gas-phase reaction AsMe2Et → AsMe2 + Et; PBE0-D3(BJ); As-C bond distance to the departing ligand in the reactant complex 1.972 Å; summed Wiberg-Mayer bond order to the departing ligand 0.95; k_rel (relaxed force constant) of the bond undergoing dissociation 237 N/m; Bader charge of the leaving ligand in the reactant -0.28 e; electronic dissociation energy to unrelaxed fragments 298 kJ/mol
gas-phase reaction AsH2(iPr) → AsH2 + iPr; PBE0-D3(BJ); As-C bond distance to the departing ligand in the reactant complex 1.986 Å; summed Wiberg-Mayer bond order to the departing ligand 0.96; k_rel (relaxed force constant) of the bond undergoing dissociation 221 N/m; Bader charge of the leaving ligand in the reactant -0.22 e; electronic dissociation energy to unrelaxed fragments 283 kJ/mol